H_i defect in amorphous In-Zn oxide, cation ratio In:Zn = 1:3 (charge -1, with H bonded to Zn at 1.62 Å, Zn at 1.93 Å, In at 2.22 Å, and 2.37 Å from the nearest O) was studied in DFT-r2SCAN (remark: a learned potential made the glass; this method's wavenumbers just missed their lab check), where its ω_max of H (harmonic) equals 1673 1/cm and its Bader atomic charge of H equals -0.47 e.

Within r2SCAN-D4//ωB97X-D3(BJ), the gas-phase dissociative ionization e⁻ + Ge(OMe)4 → Ge(OMe)3⁺ + OCH3 + 2 e⁻ (remark: not checked against measurements) is found to have a 0 K thermochemical threshold energy of 10.71 eV.

Within RPBE, the vacancy-mediated Si self-diffusion jump in vanadium disilicide (VSi2) (P6_222) (2.56 Å jump with fractional vector 0.33, 0.65, 0) (remark: not checked against measurements) is found to have a forward hop barrier of 0.50 eV.

the reaction CH3OH* → CH3* + OH* on Ir(111) precovered with 1.9 (EtCp) per nm² (1.61 nm² cell) was studied in RPBE//rev-vdW-DF2 (remark: it binds differently on the clean surface; the clean surface's cell may differ in width), where its ΔETS relative to the clean surface (gas-phase reference for both) equals 0.27 eV.

Within ωB97M-V//ωB97X-D3(BJ), the appearance of I⁺ from gaseous RuI(CO) under electron impact (co-products: Ru(CO) + 2 e⁻) (remark: not checked against measurements; includes a large, rough spin-orbit shift; a ground state's spin is unsure) is found to have a 0 K thermochemical threshold energy of 12.71 eV.

Within CCSD(T)//ωB97X-D3(BJ), the gas-phase dissociative ionization e⁻ + BMeCl2 → BMeCl⁺ + Cl + 2 e⁻ (remark: not checked against measurements) is found to have a 0 K thermochemical threshold energy of 11.87 eV.

Within PBEsol (partly with r2SCAN force constants) + T-matrix and Boltzmann transport, Be_Al in α-aluminum oxide (charge +3, Be relaxed off the site, no free-carrier scattering, 1e20 defects/cm³, averaged over directions) (remark: the same calculation in r2SCAN missed its lab check on dopants that give free carriers; the defect's scattering is probably a little low) is found to have a lattice thermal conductivity κL at 300 K including only the force-constant perturbation of the defect of 26.2 W m⁻¹ K⁻¹.

The mean line of the regular W atoms inside the monolayer WSe2 in a stack of amorphous Al2O3 film on a monolayer of WSe2 was studied in HSE06 ΔSCF on HSE06+D3(BJ) geometries (remark: one small model of the interface), where its core-level W 4f7/2 binding energy (from the valence band maximum of monolayer WSe2, calibrated to one measured line) equals 31.75 eV.